Within LAK, PdNi5Ti2 (C222) is found to have a density of states within about 0.4 eV of the Fermi energy of 0.875 states/eV per atom.